WNi3Mg2 (space group P4/mmm) by WC+SOC -> calculated band gap 0.00 eV
Li7TaO6 (space group R3), -0.75% biaxial strain in the (11-20) plane by HSE06 -> calculated band gap 6.09 eV
YPt2Li (space group I4/mmm), on the lattice of YPt2Cu by r2SCAN+SOC -> calculated band gap 0.00 eV
LaEuPo2 (space group P4/mmm) by HSE12 -> calculated band gap 0.00 eV
ScCo2Al (space group Fm-3m), on the lattice of ScCo2Sn by HSE06 -> calculated band gap 0.00 eV
Sc2Nb2O7 (space group C2/m) by PBEsol -> calculated band gap 0.00 eV
WMoO6 (space group R3m), at 6 GPa by HSE06 -> calculated band gap 3.29 eV
BaCdO2 (space group R-3m) by WC -> calculated band gap 1.45 eV